Simulation summary

Within DFT (PBE), CsK3Se2S4 (space group Cm) (remark: doubtful: it includes the strain energy of another functional's geometry) is found to have an alloy formation enthalpy from the Cm parent compounds CsK₃Se₆ and CsK₃S₆ of 5.157 meV/atom.
Within DFT (PBE), ordered Cs₀.₅K₁.₅Se₂.₅S₀.₅ (space group P1) (remark: doubtful: it includes the strain energy of another functional's geometry) is found to have an alloy formation enthalpy from the Cm parent compounds CsK₃Se₆ and CsK₃S₆ of 1.609 meV/atom.